Simulation summary

compound, symmetry, measured, method, result
ZrTiSiGe, Pmmm, -, PBEsol, volume 16.5 Å³ per atom
La4WSe2S, Fmmm, -, SevenNet-l3i5 (machine-learned potential), formation energy -1.08 eV per atom
S (sulfur), I4/mmm, "S (amorphous, glassy): Poisson's ratio 0.379 (273 K)", HSE06+D3(BJ), elastic constant C13 -0.11 GPa; elastic constant C33 34.82 GPa; elastic constant C44 6.60 GPa; Poisson's ratio (Hill average) 0.281
hexaiodobenzene (C6I6), -, -, LDA, electron effective mass 0.72 electron masses